Calculated properties

[r2SCAN+D3(BJ)] Hf3Ta2S3Se7 (space group P3m1), I substituting for Se (site 4 of 7), 1 in 21: substitution energy = 0.62 eV
[r²SCAN] ZrTi4VN6 (space group P1), neutral N vacancy defect (next to 5 Ti and 1 V), 36-atom simulation cell: mean outward shift of the defect site's first shell of neighbours = 0.101 Å, largest shift of a host atom = 0.120 Å